| compound | space group | system | functional | result |
|---|---|---|---|---|
| RbNbCl6 | R-3 | - | HSE06 | calculated smallest valence-to-conduction band gap at the same k-point 3.593 eV |
| InCu2Ca5 | Fmmm | gallium-on-indium substitution, 1 out of 4 | PBEsol | cell parameter a 10.98 Å; unit-cell parameter b 11.00 Å; lattice constant c 14.49 Å; mean dopant–neighbour distance over the 10 closest atoms 3.321 Å; relative change in volume per atom -1.073 % |